According to r2SCAN with spin–orbit coupling, n-type carriers in HfBaF6 (Cmme) has a (S²σ/τ)_max at room temperature of 6.2 ×10¹⁰ W/(m K² s), a (S²σ/τ)_max at T = 600 K of 10 ×10¹⁰ W/(m K² s) and a (S²σ/τ)_max at T = 900 K of 13 ×10¹⁰ W/(m K² s).
According to r2SCAN with spin–orbit coupling, holes in Ca2Ba2P2S (I4/mmm) (remark: The undoped crystal's own electrons and holes change the coefficient by 10 μV/K or more up to 10¹⁹ per cm³ at 900 K, and the second set's often at heavier doping and lower temperature too. Those values hang on the gap, and on giving electrons and holes the same relaxation time. r2SCAN usually makes a gap too narrow. HSE06 gives these bands a gap of 1.13 eV) has a (S²σ/τ)_max at room temperature of 9.5 ×10¹⁰ W/(m K² s), a (S²σ/τ)_max at T = 600 K of 20 ×10¹⁰ W/(m K² s) and a (S²σ/τ)_max at T = 900 K of 28 ×10¹⁰ W/(m K² s).
At the HSE level, holes in β′-As2Te3 shows a (S²σ/τ)_max at room temperature of 17 ×10¹⁰ W/(m K² s), a (S²σ/τ)_max at T = 600 K of 49 ×10¹⁰ W/(m K² s) and a (S²σ/τ)_max at T = 900 K of 84 ×10¹⁰ W/(m K² s).
At the HSE06 with spin–orbit coupling level, holes in LaCuOSe (P4/nmm) shows a (S²σ/τ)_max at room temperature of 6.4 ×10¹⁰ W/(m K² s), a (S²σ/τ)_max at T = 600 K of 19 ×10¹⁰ W/(m K² s) and a (S²σ/τ)_max at T = 900 K of 32 ×10¹⁰ W/(m K² s).
At the r2SCAN with spin–orbit coupling level, holes in half-Heusler RhHfSb (remark: The undoped crystal's own electrons and holes change the coefficient by 10 μV/K or more up to 10¹⁸ per cm³ at 900 K, and the second set's often at heavier doping and lower temperature too. Those values hang on the gap, and on giving electrons and holes the same relaxation time. HSE06 gives these bands a gap of 1.44 eV) shows a (S²σ/τ)_max at room temperature of 15 ×10¹⁰ W/(m K² s), a (S²σ/τ)_max at T = 600 K of 39 ×10¹⁰ W/(m K² s) and a (S²σ/τ)_max at T = 900 K of 71 ×10¹⁰ W/(m K² s).
At the r2SCAN with spin–orbit coupling level, n-type carriers in Rh2Se3 (Pbcn) (remark: The undoped crystal's own electrons and holes change the coefficient by 10 μV/K or more up to 10²⁰ per cm³ at 300 K, up to 10²¹ at 600 K and up to 10²¹ at 900 K, and the second set's often at heavier doping and lower temperature too. Those values hang on the overlap, and on giving electrons and holes the same relaxation time. r2SCAN can close a real gap. HSE06 gives these bands a gap of 0.20 eV) shows a (S²σ/τ)_max at room temperature of 6.0 ×10¹⁰ W/(m K² s), a (S²σ/τ)_max at T = 600 K of 20 ×10¹⁰ W/(m K² s) and a (S²σ/τ)_max at T = 900 K of 28 ×10¹⁰ W/(m K² s).
At the r2SCAN with spin–orbit coupling level, n-type carriers in bulk Janus 2H-MoSeS (remark: The undoped crystal's own electrons and holes change the coefficient by 10 μV/K or more up to 10¹⁸ per cm³ at 900 K, and the second set's often at heavier doping and lower temperature too. Those values hang on the gap, and on giving electrons and holes the same relaxation time. r2SCAN usually makes a gap too narrow. HSE06 gives these bands a gap of 1.35 eV) shows a largest ratio of power factor to scattering time at room temperature with a thermopower of at least 100 μV/K in magnitude of 29 ×10¹⁰ W/(m K² s).
At the r2SCAN with spin–orbit coupling level, holes in Hg2GeSiAs4 (I-4) (remark: The undoped crystal's own electrons and holes change the coefficient by 10 μV/K or more up to 10¹⁹ per cm³ at 300 K, up to 10¹⁹ at 600 K and up to 10²⁰ at 900 K, and the second set's often at heavier doping and lower temperature too. Those values, of which some even have their sign reversed, hang on the gap, and on giving electrons and holes the same relaxation time. r2SCAN usually makes a gap too narrow) shows a largest ratio of power factor to scattering time at room temperature with a thermopower of at least 100 μV/K in magnitude of 5.8 ×10¹⁰ W/(m K² s) and a largest ratio of power factor to scattering time at 600 K with a thermopower of at least 100 μV/K in magnitude of 27 ×10¹⁰ W/(m K² s).
According to HSE06 with spin–orbit coupling, holes in Ta2BaO6 (Pbam) has a (S²σ/τ)_max at room temperature of 14 ×10¹⁰ W/(m K² s), a (S²σ/τ)_max at T = 600 K of 31 ×10¹⁰ W/(m K² s) and a (S²σ/τ)_max at T = 900 K of 43 ×10¹⁰ W/(m K² s).
According to HSE06 with spin–orbit coupling, holes in CuAgBa2S2F2 (P-4m2) has a (S²σ/τ)_max at room temperature of 15 ×10¹⁰ W/(m K² s), a (S²σ/τ)_max at T = 600 K of 27 ×10¹⁰ W/(m K² s) and a (S²σ/τ)_max at T = 900 K of 36 ×10¹⁰ W/(m K² s).
At the r2SCAN with spin–orbit coupling level, holes in ReGaSi (P4/nmm) (remark: The undoped crystal's own electrons and holes change the coefficient by 10 μV/K or more up to 10¹⁸ per cm³ at 300 K, up to 10¹⁹ at 600 K and up to 10²⁰ at 900 K, and the second set's often at heavier doping and lower temperature too. Those values hang on the gap, and on giving electrons and holes the same relaxation time. HSE06 gives these bands a gap of 0.63 eV) shows a (S²σ/τ)_max at room temperature of 6.6 ×10¹⁰ W/(m K² s), a (S²σ/τ)_max at T = 600 K of 18 ×10¹⁰ W/(m K² s) and a (S²σ/τ)_max at T = 900 K of 30 ×10¹⁰ W/(m K² s).
At the HSE06 with spin–orbit coupling level, n-type carriers in CdCu2SiTe2S2 (Fmm2) shows a (S²σ/τ)_max at room temperature of 3.6 ×10¹⁰ W/(m K² s), a (S²σ/τ)_max at T = 600 K of 11 ×10¹⁰ W/(m K² s) and a (S²σ/τ)_max at T = 900 K of 22 ×10¹⁰ W/(m K² s).